RPBE at r2SCAN's lattice predicts that a nearest-neighbor $\mathrm{Al_{Y}}$–$\mathrm{N_{O}}$ pair in bixbyite Y$_{2}$O$_{3}$ (charge +4, C1 symmetry, local vibrational mode: the highest of 6) (remark: its lab check passed, but had no case like this) has a harmonic wavenumber of 1138 cm-1.